Simulation summary

PBEsol ΔSCF on r²SCAN+rVV10 geometries run on bare Co(0001), surface Co atom (bonded to 9 Co, and to N of the adsorbate; 0.1 Å above the adsorbate-free surface's top heavy atom) beside the adsorbed product of the step NH3 → NH2* + H* (NH3 dissociates at a bond to H), coverage 1.19 per nm² (remark: the product may have lower forms; about the mean of a spin-split line) finished: core-level Co 2p3/2 binding-energy shift (relative to the substrate's own line) = -0.02 eV